Relaxed structures from a DFT study of Be on Al's site at the Al core of the 90° Shockley partial in AlAs (F-43m)

They can include metastable forms and reference structures, such as a clean host or a free molecule. Learned potentials proposed many of the starting structures, and made any amorphous part.

The defect in the dipole's cell (Al287As288Be, net moment 1 μB), relaxed in r2SCAN:
576
Lattice="19.6482 -19.728 0.0167 22.0094 19.728 -0.0284 0 0 16.0645" pbc="T T T"
Al 22.743 -16.026 0.015
As 15.681 -13.556 0.011
As 22.635 -13.564 0.008
Al 18.009 -12.732 0.011
As 10.99 -10.262 0.023
As 17.978 -10.269 0.007
Al 20.301 -9.451 0.005
As 20.339 -6.988 0.004
As 27.229 -7.002 0.001
Al 22.657 -6.163 0.001
Al 29.537 -6.217 0.022
Al 8.637 -6.058 0.015
As 36.281 -3.797 -0.008
As 22.789 -3.698 -0.003
As 29.604 -3.748 0.017
As 8.673 -3.602 0.011
Al 3.834 -2.868 0.011
Al 18.19 -2.88 -0.003
Al 1.116 0.416 0.015
As 35.476 2.833 0.01
As 21.189 2.874 -0.008
Al 16.667 3.739 -0.006
Al 23.52 3.717 -0.008
Al 37.803 3.711 -0.014
As 30.652 6.12 0.039
As 16.738 6.184 0.004
As 23.636 6.175 -0.002
Al 19.04 6.993 -0.002
Al 25.967 6.998 0.004
Al 32.99 6.98 0.004
As 12.156 9.425 -0.011
As 19.063 9.447 0.005
As 26.009 9.462 0
Al 14.458 10.217 0.027
Al 21.366 10.28 -0.004
Al 28.338 10.301 0.012
As 21.327 12.741 -0.008
As 28.325 12.768 -0.005
Al 16.723 13.482 -0.003
Al 23.637 13.568 -0.011
As 23.525 16.028 -0.023
Al 18.889 16.829 -0.023
As 3.454 -0.42 0.076
Al 8.055 0.403 0.051
Al 30.635 3.639 0.099
As 14.431 12.664 0.074
Al 31.921 -3.019 0.23
Al 14.037 0.615 0.157
As 32.477 -0.611 0.744
Al 11.493 0.597 1.501
As 12.185 -3.554 1.765
As 34.78 -0.617 1.75
Al 12.186 -6.022 1.946
As 28.849 -0.473 1.941
Al 24.364 0.429 1.932
As 10.959 2.953 1.932
As 16.981 -16.843 2.013
Al 19.297 -16.015 2.018
As 19.176 -13.558 2.016
As 26.067 -13.528 1.992
Al 14.48 -12.756 2.02
Al 21.488 -12.738 2.014
As 14.474 -10.276 2.013
As 21.452 -10.278 2.011
As 28.337 -10.276 1.998
Al 23.758 -9.451 2.011
Al 30.651 -9.524 2.01
Al 9.83 -9.387 2.032
Al 16.811 -9.446 2.016
As 30.643 -7.09 2.015
As 16.852 -6.977 2.018
As 23.788 -6.993 2.007
As 9.845 -6.9 2.017
Al 19.189 -6.164 2.012
Al 26.097 -6.186 2.005
As 5.065 -3.661 2.021
As 19.323 -3.699 2.013
As 26.195 -3.723 1.999
Al 35.152 -3.049 2.018
Al 14.609 -2.866 1.969
Al 21.663 -2.864 2
Al 28.501 -2.933 2.016
Al 7.416 -2.804 2.011
As 15.172 -0.437 2.046
As 22.012 -0.412 1.982
Al 4.679 0.42 2.048
Al 17.484 0.41 2.006
Al 39.328 0.433 1.969
As 4.237 2.865 2.001
As 17.747 2.866 2.003
As 24.69 2.878 1.989
Al 34.2 3.591 2.021
Al 20.059 3.702 2.002
Al 27.058 3.685 2.001
Al 6.498 3.752 1.965
Al 13.231 3.799 1.999
As 34.15 6.086 2.003
As 13.291 6.231 2.006
As 20.172 6.161 2.007
As 27.141 6.153 2.008
Al 8.712 7.012 1.96
Al 15.602 6.985 2.015
Al 22.484 7.001 2.006
Al 29.487 6.97 2.049
As 15.612 9.429 2.031
As 22.524 9.463 2.006
As 29.517 9.453 2.02
Al 17.908 10.251 2.014
Al 24.843 10.295 2.006
As 17.87 12.705 2.015
As 24.82 12.759 1.999
Al 20.161 13.547 2.001
Al 27.145 13.603 1.999
As 20.044 16.007 1.987
Al 22.335 16.848 1.982
As 21.997 19.303 1.985
Al 32.934 -6.309 2.123
As 7.069 -0.347 2.165
As 31.765 2.785 2.154
As 32.892 -3.872 2.266
Al 31.079 0.415 2.477
As 11.807 -0.418 3.736
Al 11.206 -2.817 3.888
As 38.121 -0.424 3.919
Al 27.699 0.418 3.896
Al 35.743 0.419 3.888
As 20.449 -16.854 4.024
Al 22.751 -16.027 4.027
As 15.679 -13.565 4.022
As 22.632 -13.57 4.022
Al 18.007 -12.739 4.022
Al 24.929 -12.745 4.016
As 10.992 -10.272 4.032
As 17.98 -10.277 4.019
As 24.885 -10.292 4.016
Al 20.302 -9.457 4.018
Al 27.187 -9.495 4.009
Al 13.316 -9.393 4.011
As 27.185 -7.055 4.015
As 20.342 -6.995 4.015
As 13.332 -6.905 3.984
Al 29.499 -6.341 4.023
Al 22.657 -6.165 4.013
Al 15.688 -6.12 4.021
Al 8.691 -6.01 4.028
As 29.491 -3.92 4.008
As 36.287 -3.773 4.048
As 22.783 -3.704 4.007
As 15.781 -3.649 4.016
As 8.716 -3.497 4.035
Al 3.815 -2.873 4.016
Al 18.165 -2.861 4.012
Al 25.1 -2.879 4.003
As 3.464 -0.42 4.01
As 25.397 -0.422 3.973
Al 1.14 0.421 3.995
Al 20.889 0.42 4.011
As 28.211 2.841 4.031
As 14.326 2.873 3.98
As 21.198 2.873 4.006
As 35.455 2.86 4.008
As 7.56 3.008 4.005
Al 16.625 3.693 4.012
Al 23.53 3.71 3.999
Al 37.799 3.703 3.987
Al 9.853 3.789 3.979
As 16.722 6.15 4.021
As 9.855 6.232 3.963
As 23.646 6.174 4.008
Al 12.152 7.017 4.013
Al 19.026 6.974 4.015
Al 25.976 7.004 4.012
Al 32.992 6.967 4.018
As 19.056 9.431 4.018
As 12.149 9.453 4.017
As 26.023 9.475 4.011
Al 14.464 10.206 4.047
Al 21.358 10.271 4.014
Al 28.356 10.324 4.02
As 21.321 12.731 4.008
As 28.363 12.808 4.006
Al 16.724 13.497 4.032
Al 23.629 13.561 4.003
As 23.513 16.02 3.99
Al 18.886 16.85 3.985
As 18.533 -0.412 4.053
Al 14.082 0.41 4.062
Al 30.622 3.632 4.149
As 30.648 6.113 4.081
As 14.449 12.642 4.09
Al 31.702 -3.044 4.269
Al 8.042 0.607 4.276
As 31.187 -0.625 4.803
Al 10.352 0.604 5.407
As 28.873 -0.619 5.778
As 34.81 -0.481 5.928
Al 39.311 0.421 5.937
As 10.982 2.936 5.948
As 16.961 -16.852 6.025
Al 19.285 -16.026 6.031
As 19.167 -13.566 6.033
As 26.062 -13.526 6.04
Al 14.515 -12.718 6.031
Al 21.482 -12.747 6.032
As 21.443 -10.286 6.029
As 28.338 -10.276 6.019
As 14.491 -10.249 6.017
Al 23.75 -9.461 6.022
Al 30.646 -9.504 6.044
Al 9.832 -9.401 6.041
Al 16.825 -9.437 6.025
As 16.865 -6.975 6.016
As 23.773 -7.006 6.024
As 9.843 -6.912 6.037
Al 19.199 -6.161 6.02
Al 26.082 -6.215 6.024
Al 12.193 -6.066 6.02
As 26.154 -3.762 6.021
As 5.013 -3.703 6.024
As 19.33 -3.701 6.011
As 12.244 -3.577 6.015
Al 28.464 -3.04 6.004
Al 21.668 -2.867 6.015
Al 35.129 -2.946 6.037
Al 7.33 -2.818 6.025
As 22.019 -0.417 6.012
Al 24.341 0.44 5.996
As 4.217 2.871 6.029
As 17.744 2.863 6.02
As 24.673 2.888 6.015
Al 13.264 3.734 5.996
Al 20.059 3.694 6.014
Al 27.028 3.707 6.016
Al 6.487 3.752 6.039
As 13.29 6.184 6.004
As 20.172 6.157 6.021
As 27.131 6.169 6.027
As 34.198 6.163 6.025
Al 8.713 7.007 5.985
Al 15.594 6.974 6.032
Al 22.484 6.991 6.017
As 22.519 9.452 6.02
As 29.511 9.465 6.035
Al 17.91 10.239 6.027
Al 24.838 10.279 6.019
As 17.88 12.69 6.028
As 24.804 12.74 6.012
Al 20.164 13.554 6.014
Al 27.126 13.57 6.009
As 20.046 16.018 5.996
Al 22.338 16.857 5.997
As 22.016 19.316 5.973
As 30.641 -7.064 6.052
Al 32.943 -6.301 6.11
Al 14.655 -2.807 6.056
As 6.754 -0.417 6.11
Al 4.482 0.408 6.066
Al 17.37 0.415 6.069
Al 34.277 3.7 6.052
Al 29.474 6.988 6.064
As 15.61 9.42 6.052
As 32.91 -3.859 6.197
As 14.991 -0.356 6.188
As 31.944 2.836 6.173
Al 32.596 0.457 6.488
As 10.22 -0.413 7.691
Al 10.84 -2.797 7.94
As 25.549 -0.416 7.947
Al 27.934 0.423 7.913
Al 35.968 0.399 7.888
As 20.435 -16.856 8.043
Al 22.735 -16.026 8.049
As 15.681 -13.555 8.043
As 22.633 -13.564 8.042
Al 18.009 -12.733 8.043
Al 24.922 -12.704 8.036
As 17.977 -10.269 8.039
As 24.897 -10.253 8.033
Al 20.301 -9.45 8.037
Al 27.207 -9.457 8.027
Al 13.326 -9.426 8.033
As 13.367 -6.954 8.01
As 20.338 -6.986 8.035
As 27.228 -7.001 8.034
Al 15.716 -6.15 8.03
Al 22.656 -6.161 8.033
Al 8.617 -6.128 8.05
As 36.282 -3.796 8.025
As 15.847 -3.693 8.024
As 22.785 -3.695 8.028
As 29.604 -3.748 8.05
Al 3.823 -2.866 8.043
Al 18.205 -2.874 8.029
Al 25.109 -2.864 8.022
As 18.581 -0.43 8.018
As 38.273 -0.433 7.977
Al 1.11 0.415 8.049
Al 20.896 0.423 8.009
As 35.477 2.833 8.042
As 7.628 2.872 8.016
As 21.195 2.875 8.025
As 28.24 2.862 8.003
As 14.406 3.013 8.019
Al 23.523 3.716 8.024
Al 37.804 3.711 8.019
Al 9.879 3.766 7.959
Al 16.688 3.759 8.03
As 9.853 6.21 7.985
As 16.756 6.2 8.038
As 23.636 6.174 8.03
Al 12.158 6.985 8.013
Al 19.052 7.004 8.032
Al 25.966 6.992 8.037
Al 32.99 6.976 8.037
As 12.155 9.424 8.022
As 19.069 9.455 8.038
As 26.001 9.454 8.033
Al 21.37 10.285 8.028
Al 28.33 10.281 8.044
As 21.327 12.744 8.024
As 28.302 12.745 8.027
Al 16.723 13.483 8.03
Al 23.637 13.568 8.021
As 23.518 16.027 8.009
Al 18.892 16.83 8.01
As 10.99 -10.266 8.055
Al 29.537 -6.217 8.054
As 8.52 -3.673 8.05
As 3.446 -0.419 8.111
Al 7.931 0.395 8.081
Al 30.634 3.638 8.131
As 30.651 6.118 8.071
Al 14.457 10.218 8.06
As 14.432 12.665 8.106
Al 31.921 -3.019 8.263
Al 13.971 0.613 8.283
As 32.478 -0.61 8.777
Al 11.648 0.601 9.399
As 34.781 -0.617 9.783
As 12.255 -3.576 9.903
As 16.981 -16.843 10.047
As 19.176 -13.558 10.05
As 26.066 -13.531 10.026
Al 21.488 -12.738 10.049
As 14.474 -10.275 10.049
As 21.451 -10.278 10.043
As 28.336 -10.277 10.03
Al 30.65 -9.524 10.041
Al 16.812 -9.447 10.049
Al 23.758 -9.45 10.044
As 30.643 -7.089 10.047
As 23.787 -6.991 10.04
Al 19.19 -6.162 10.045
Al 26.096 -6.185 10.038
Al 12.196 -6.061 9.989
As 26.193 -3.721 10.031
Al 21.663 -2.862 10.035
Al 28.499 -2.933 10.048
Al 14.694 -2.827 10.018
As 28.846 -0.472 9.973
As 22.019 -0.411 10.015
Al 24.368 0.429 9.965
Al 39.332 0.433 10.006
As 4.229 2.864 10.035
As 10.97 2.931 9.955
As 17.768 2.868 10.037
As 24.692 2.879 10.023
Al 6.492 3.747 10.001
Al 20.069 3.706 10.038
Al 27.058 3.685 10.034
Al 13.232 3.797 10
As 34.15 6.085 10.036
As 13.296 6.232 10.036
As 20.179 6.165 10.04
As 27.141 6.153 10.041
Al 8.712 7.009 9.991
Al 15.604 6.989 10.045
Al 22.488 7.002 10.04
As 22.524 9.463 10.039
Al 17.91 10.254 10.047
Al 24.842 10.292 10.04
As 17.871 12.708 10.048
As 24.814 12.756 10.033
Al 20.162 13.549 10.035
Al 27.138 13.593 10.039
As 20.046 16.008 10.021
Al 22.337 16.85 10.019
As 22.003 19.305 10.026
Al 19.297 -16.015 10.054
Al 14.48 -12.756 10.054
Al 9.832 -9.396 10.068
As 16.854 -6.978 10.052
As 9.845 -6.907 10.056
As 5.038 -3.671 10.059
As 19.323 -3.697 10.05
Al 35.153 -3.049 10.05
Al 7.368 -2.801 10.1
As 15.273 -0.429 10.084
Al 4.657 0.418 10.096
Al 17.543 0.407 10.056
Al 34.2 3.59 10.053
Al 29.487 6.967 10.083
As 15.614 9.433 10.064
As 29.517 9.45 10.054
Al 32.934 -6.309 10.156
As 7.036 -0.35 10.226
As 31.764 2.785 10.187
As 32.892 -3.871 10.299
Al 31.078 0.415 10.508
As 11.791 -0.399 11.706
Al 27.699 0.419 11.93
Al 35.743 0.419 11.92
Al 24.931 -12.746 12.05
As 24.885 -10.293 12.049
Al 27.187 -9.496 12.041
As 27.184 -7.055 12.046
As 20.342 -6.994 12.049
As 13.331 -6.901 12.037
Al 22.656 -6.164 12.046
As 29.49 -3.919 12.039
As 22.783 -3.702 12.041
Al 25.1 -2.878 12.036
Al 11.22 -2.785 12.005
As 25.397 -0.421 12.008
As 38.12 -0.424 11.953
Al 1.147 0.421 12.042
Al 14.077 0.391 12.041
As 14.324 2.863 11.991
As 21.204 2.874 12.044
As 35.454 2.861 12.041
As 7.568 2.996 12.033
Al 16.619 3.688 12.031
Al 23.534 3.712 12.036
Al 37.799 3.703 12.02
Al 9.86 3.78 11.978
As 16.723 6.147 12.049
As 9.857 6.227 11.993
As 23.648 6.176 12.043
Al 12.151 7.017 12.035
Al 19.026 6.974 12.045
Al 25.978 7.005 12.046
As 19.056 9.431 12.05
As 12.149 9.454 12.048
As 26.025 9.476 12.045
Al 21.359 10.271 12.047
As 21.321 12.732 12.042
As 28.366 12.809 12.041
Al 23.63 13.561 12.039
As 23.513 16.02 12.029
Al 18.886 16.85 12.019
As 20.451 -16.854 12.06
Al 22.754 -16.029 12.065
As 15.679 -13.564 12.056
As 22.633 -13.571 12.057
Al 18.007 -12.739 12.056
As 10.992 -10.271 12.07
As 17.98 -10.277 12.053
Al 20.302 -9.456 12.051
Al 13.315 -9.39 12.05
Al 29.499 -6.34 12.055
Al 15.69 -6.123 12.057
Al 8.694 -6.006 12.072
As 36.287 -3.773 12.08
As 15.786 -3.656 12.074
As 8.723 -3.496 12.073
Al 3.816 -2.874 12.067
Al 18.169 -2.86 12.056
As 3.475 -0.419 12.072
As 18.576 -0.417 12.102
Al 20.916 0.42 12.056
As 28.211 2.842 12.065
As 30.648 6.113 12.115
Al 32.992 6.968 12.052
Al 14.464 10.207 12.078
Al 28.357 10.325 12.055
As 14.449 12.643 12.123
Al 16.724 13.498 12.065
Al 30.621 3.633 12.183
Al 31.701 -3.044 12.301
Al 8.068 0.597 12.322
As 31.186 -0.624 12.835
Al 10.392 0.585 13.444
As 28.874 -0.619 13.811
Al 28.464 -3.04 14.036
As 34.808 -0.481 13.959
Al 24.348 0.441 14.036
Al 39.309 0.422 13.97
As 10.971 2.935 13.967
As 17.732 2.861 14.049
Al 13.245 3.737 13.986
Al 20.052 3.694 14.047
As 13.289 6.185 14.03
Al 8.716 7.006 14.011
As 24.81 12.744 14.045
Al 20.163 13.553 14.048
Al 27.133 13.579 14.048
As 20.045 16.017 14.03
Al 22.338 16.856 14.033
As 22.013 19.315 14.01
As 16.962 -16.852 14.058
Al 19.286 -16.026 14.065
As 19.167 -13.566 14.066
As 26.067 -13.53 14.072
Al 14.514 -12.717 14.064
Al 21.482 -12.747 14.064
As 21.444 -10.286 14.061
As 28.339 -10.276 14.05
As 14.49 -10.249 14.052
Al 23.75 -9.461 14.054
Al 30.647 -9.504 14.075
Al 9.832 -9.389 14.076
Al 16.825 -9.437 14.059
As 30.641 -7.064 14.084
As 16.864 -6.976 14.053
As 23.773 -7.006 14.056
As 9.847 -6.903 14.075
Al 32.943 -6.3 14.142
Al 19.198 -6.163 14.056
Al 26.082 -6.216 14.056
Al 12.184 -6.012 14.062
As 26.155 -3.762 14.053
As 5.039 -3.694 14.063
As 19.332 -3.703 14.052
Al 21.67 -2.868 14.052
Al 35.128 -2.946 14.069
Al 7.378 -2.831 14.102
Al 14.589 -2.842 14.099
As 22.029 -0.419 14.06
Al 4.527 0.411 14.118
Al 17.38 0.413 14.091
As 4.231 2.87 14.064
As 24.676 2.889 14.051
Al 6.503 3.748 14.067
Al 27.03 3.709 14.051
Al 34.277 3.701 14.084
As 20.169 6.156 14.053
As 27.132 6.171 14.061
As 34.197 6.164 14.059
Al 15.592 6.972 14.056
Al 22.483 6.991 14.05
Al 29.475 6.993 14.098
As 15.61 9.419 14.083
As 22.52 9.453 14.053
As 29.514 9.469 14.069
Al 17.909 10.237 14.059
Al 24.84 10.282 14.053
As 17.88 12.688 14.06
As 32.909 -3.859 14.229
As 12.176 -3.537 14.154
As 6.811 -0.421 14.178
As 14.991 -0.384 14.173
As 31.944 2.836 14.206
Al 32.595 0.457 14.52
As 10.375 -0.523 15.727
Al 27.938 0.423 15.947
Al 35.965 0.399 15.919
As 13.358 -6.947 16.04
Be 10.86 -2.812 15.965
As 25.555 -0.418 15.984
As 38.268 -0.434 16.008
Al 20.884 0.421 16.046
As 7.644 2.87 16.049
As 28.242 2.862 16.036
As 14.349 3.016 16.045
Al 9.881 3.779 15.973
As 9.857 6.218 16.018
Al 12.16 6.986 16.041
As 20.441 -16.855 16.075
Al 24.924 -12.703 16.064
As 24.898 -10.253 16.064
Al 27.207 -9.457 16.058
Al 13.323 -9.416 16.064
Al 15.705 -6.148 16.063
As 15.831 -3.69 16.059
Al 25.111 -2.865 16.055
As 18.56 -0.433 16.056
